Crystal & Case & Method & Remark & Result \\
\hline
near-interface oxygen vacancy in a-HfO$_2$/a-In$_3$GaZn$_2$O$_8$ & in the amorphous HfO$_2$, 0.1 Å away from interface 1 & HISS & one site in one model; one charge is only metastable; a lower structure may be missing; the same calculation in HSE06 missed its lab check & trap energy E$_T$ − E$_V$ for the +2/0 transition, with respect to the a-In$_3$GaZn$_2$O$_8$ valence band 4.03 eV \\
an O vacancy near the interface of amorphous Al2O3 on amorphous In3GaZn2O8 & 5.2 Å into the amorphous Al2O3 from interface 1, at a site bonded to 4 Al & HSE06 hybrid DFT & one site in one model; one charge is only metastable; a nearby site is lower; a lower state of another sort isn't counted; a lower structure may be missing; this method missed its lab check & trap energy E$_T$ − E$_V$ for the +2/+1 transition, with respect to the a-In$_3$GaZn$_2$O$_8$ valence band 3.89 eV; thermodynamic transition level (+2/+1), energy below the conduction band minimum of amorphous In$_3$GaZn$_2$O$_8$ -1.62 eV; trap energy E$_T$ − E$_V$ for the +2/+1 transition, with respect to the a-Al$_2$O$_3$ valence band 3.97 eV; thermodynamic transition level (+2/+1), energy below the conduction band minimum of amorphous Al$_2$O$_3$ 1.46 eV; trap energy E$_T$ − E$_V$ for the +2/0 transition, with respect to the a-In$_3$GaZn$_2$O$_8$ valence band 3.52 eV; thermodynamic transition level (+2/0), energy below the conduction band minimum of amorphous In$_3$GaZn$_2$O$_8$ -1.26 eV \\